DFT results

- CoPtCu (I4mm), (100) surface, 4.0 Å film: r²SCAN density of states within about 0.2 eV of the Fermi level 0.628 states/eV per atom, spin polarisation near the Fermi level -42.36 %, largest spin moment on one atom 2.233 μB
- Au2Ga5 (C2/c), (001) surface, 12.3 Å film: PBEsol density of states within about 0.2 eV of the Fermi level 0.330 states/eV per atom
- Ba2AuN2 (C2/c), (010) surface, 6.4 Å film: PBEsol density of states within about 0.2 eV of the Fermi level 0.770 states/eV per atom
- Nb3Pt2Ta3(10-10) (R32), 8.4 Å thick layer: HSE03 density of states within about 0.2 eV of the Fermi level 0.831 states/eV per atom